Simulation summary

Q: What does PBEsol give for InScN2 (space group #59)?
A: The average electron effective mass is 0.82 m0.

Q: What does HSE06 give for Bi2InTlS4 (space group #166) (SL with (m, n) = (1, 1))?
A: The average electron effective mass is 0.17 m0.

Q: What does PBEsol give for AuAg2K3F6 (space group #12)?
A: The average electron effective mass is 1.17 m0.

Q: What does MS0 give for ScLiO2 (space group P63/mmc)?
A: The average electron effective mass is 0.59 m0.

Task: estimate the PBEsol result for Zn2Be2Se3Te (space group #160).
Answer: average electron effective mass 0.15 m0

Task: estimate the PBEsol result for Hg2CdMgS4 (space group #8).
Answer: average electron effective mass 0.07 m0

Task: estimate the TM result for Al2SSe2 (space group Cm).
Answer: average electron effective mass 0.38 m0

Q: What does OFR2 give for Pb3S2Se (space group #63)?
A: The average electron effective mass is 0.52 m0.

Task: estimate the PBEsol result for Al2Ga2InN5 (space group #160).
Answer: average electron effective mass 0.18 m0

Task: estimate the PBEsol result for PtPd3Ti2Zr2Si4 (space group #42).
Answer: average electron effective mass 0.96 m0

Q: What does PBEsol give for Zr2BiNaO6 (space group #44)?
A: The average electron effective mass is 0.72 m0.

Task: estimate the SOGGA result for ZnCd3BeTe5 (space group #160).
Answer: average electron effective mass 0.09 m0

Task: estimate the TM result for Cs2PtI2Br2 (space group Pmm2).
Answer: average electron effective mass 0.72 m0

Q: What does r2SCAN give for Y2Ba3S6 (space group #139)?
A: The average electron effective mass is 1.01 m0.

Q: What does vdW-DF-cx give for NaCuS (space group P63/mmc)?
A: The average electron effective mass is 0.14 m0.

Task: estimate the PBEsol result for HfAg2BaS4 (space group #23).
Answer: average electron effective mass 0.63 m0

Task: estimate the WC result for CuLaO2 (space group #194).
Answer: average electron effective mass 0.80 m0

Q: What does PBEsol+D3(BJ) give for BiAgLi2Cl6 (space group #146)?
A: The average electron effective mass is 0.78 m0.

Q: What does optPBE-vdW give for Be2ZnCdTe4 (space group Pm)?
A: The average electron effective mass is 0.15 m0.

Q: What does LDA give for RbScCdF6 (space group P312)?
A: The average electron effective mass is 0.68 m0.

Q: What does r2SCAN+D3(BJ) give for NbOBr2I (space group #12) (remark: doubtful)?
A: The average electron effective mass is 2.40 m0.

Task: estimate the PBEsol+U result for BeCaSi2N4 (space group #82).
Answer: average electron effective mass 0.78 m0

Task: estimate the HLE17 result for Ga4HgAs4S (space group #160).
Answer: average electron effective mass 0.04 m0

Q: What does r2SCAN give for Ga6N5As (space group #157)?
A: The average electron effective mass is 0.15 m0.